DFT results

Ag₂CaS₂ [P3̄m1, #164] | GW (G₀W₀@HSE06) | calculated E_g^dir 2.116 eV | median photon energy hν for optical transitions 6.702 eV
BiScO₄ [Cmmm, #65], (010) biaxial strain, ε = +0.5% | GW (G₀W₀@HSE06) | calculated E_g^dir 2.295 eV | median photon energy hν for optical transitions 8.668 eV
In₂Se₃S₂ [Cm, #8] | r2SCAN+D3(BJ) | calculated E_g^dir 2.056 eV
C₄H₆ [C2/m, #12] | HSE06+D3(BJ) | calculated E_g^dir 6.291 eV